Simulation summary

Formula	Symmetry	Functional	Result
TiRh6Al	P4/mmm, No. 123	r2SCAN meta-GGA	Ti 3d orbital occupancy per atom 2.7; occupied Ti 3d band center relative to the Fermi level -2.32 eV; Rh 4d orbital occupancy per atom 8.2; occupied Rh 4d band center relative to the Fermi level -2.77 eV; Al 3p orbital occupancy per atom 2.1; occupied Al 3p band center relative to the Fermi level -3.93 eV
Sc2HfAs3	I4/mmm, No. 139	r2SCAN meta-GGA	volume 20 A^3/atom
Ti8ZnC4	C2/m	r2SCAN meta-GGA	imaginary part of the interband dielectric function at 0.5 eV 58; imaginary part of the interband dielectric function at 0.75 eV 38; imaginary part of the interband dielectric function at 1 eV 32; imaginary part of the interband dielectric function at 1.25 eV 22; imaginary part of the interband dielectric function at 1.5 eV 18; imaginary part of the interband dielectric function at 2 eV 14
Pd5PtSb2	Pbam, No. 55	r2SCAN meta-GGA	imaginary part of the interband dielectric function at 3 eV 13; imaginary part of the interband dielectric function at 5 eV 7.3
Cu6Zn3Sn3Se4S8	Cm, No. 8	HSE06 hybrid DFT	computed minimum vertical gap between the valence and conduction bands 0.93 eV; computed band-gap energy (incl. SOC) 0.92 eV; computed E_g^dir (with SOC) 0.92 eV
Na3MnCr2S6	C2/m, No. 12	r2SCAN meta-GGA	average on-site plus induced spin moment μ_s per Mn 4 μB; average on-site plus induced spin moment μ_s per Cr 3 μB
Sr3Ag7Al2	R-3m	r2SCAN meta-GGA	closest Ag–Al contact distance 2.67 Å; minimum Ag–Ag interatomic distance 2.92 Å; closest Sr–Al contact distance 3.39 Å; closest Sr–Ag contact distance 3.41 Å
PrMgNi4H4	Pmn2_1, No. 31	r2SCAN meta-GGA	average Bader volume of Pr 18.3 Å3; average Bader volume of Mg 6.1 Å3; average Bader volume of Ni 14.2 Å3; average Bader volume of H 5.1 Å3
NaCo2InF8	Cmmm, No. 65	HSE06 hybrid DFT	computed minimum vertical gap between the valence and conduction bands 4.20 eV
Mg2B24C	P-4n2, No. 118	r2SCAN meta-GGA	average Bader volume of Mg 4.6 Å3; average Bader volume of B 7.5 Å3; average Bader volume of C 13.9 Å3
Mg2Pd4Zn3	C2/m	r2SCAN meta-GGA	minimum Zn–Zn interatomic distance 2.54 Å; closest Pd–Zn contact distance 2.62 Å; closest Mg–Pd contact distance 2.65 Å
Ni2AlSi	P6_3/mmc, No. 194	r2SCAN meta-GGA	reflectivity (450 nm) 45 %; reflectivity (550 nm) 50 %; reflectivity (633 nm) 49 %; reflectivity (650 nm) 49 %
NiAu2F8	P2_1/c, No. 14	HSE06 hybrid DFT	max abs(m) in Ni atomic spheres 1.76 μB
YScPdAu	Amm2	r2SCAN meta-GGA	reflectivity (450 nm) 43 %; reflectivity (550 nm) 53 %; reflectivity (633 nm) 54 %; reflectivity (650 nm) 54 %
LiAcHf2N4	Cmcm, No. 63	r2SCAN meta-GGA	computed E_g^dir (with SOC) 0.68 eV
Tl5IBr4	I4/mmm	r²SCAN+rVV10	computed band gap 1.9 eV
CuScW2O8	P-1	r2SCAN meta-GGA	ΔE_f -2.4 eV/atom
Hf4TiZn5	P4/mmm, No. 123	r2SCAN meta-GGA	unsigned on-site spin magnetic moment (Ti, w/ SOC) 0.37 μB
BaCaSb	P4/nmm, No. 129	r²SCAN+rVV10	normalized volume derivative of the magnetic moment, (V/M)(dM/dV) 0.27; incompressibility K 30.8 GPa
Ba2NdMoO6	C2/m	r²SCAN+U shifted to the HSE06 gap	refractive index n at 25° from [100] (λ = 589 nm) 2.26; index of refraction at 589 nm along a principal axis tilted 20° from b 2.27; principal index of refraction at λ = 589 nm with vibration direction 50° from c 2.32
La2PtS	R-3m, No. 166	r²SCAN+rVV10	reflectance trough wavelength 580 nm; dip reflectance 13 %
C36H26S4	P-1, No. 2	r²SCAN+rVV10	average Bader volume of C 10.7 Å3; average Bader volume of H 6.7 Å3; average Bader volume of S 22.8 Å3
Fr2CeAgI6	Fm-3m, No. 225	r²SCAN+U	spin splitting between the valence band edges 0.27 eV; energy separation between the spin-up and spin-down conduction band minima 0.90 eV
CrPd4	I4/m	r2SCAN meta-GGA	free-carrier plasma frequency 4.01 eV; rms Fermi velocity ⟨v_F²⟩^(1/2) 3.07 ×10⁵ m/s; resistivity–mean free path product (ρλ) 10.9 ×10⁻¹⁶ Ω m²; minimum plasma frequency 3.93 eV; largest principal plasma frequency 4.18 eV; product of bulk resistivity and mean free path (ρ_0λ) along the optimal axis 9.29 ×10⁻¹⁶ Ω m²